Simulation summary

Q: What does r2SCAN+rVV10 give for the etch step (*O)Si(CH3)3 + HF(g) + NH3(g) → *OH + NH3(g) + SiF(CH3)3(g) (HF breaking the last Si-O back bond, with NH3 as the proton's relay) on α-cristobalite SiO2(101) with 2.4 OSiMe3 and 2.4 OH per nm² (1.63 nm² cell)?
A: The length of the newly formed O-H bond in the product is 0.96 Å.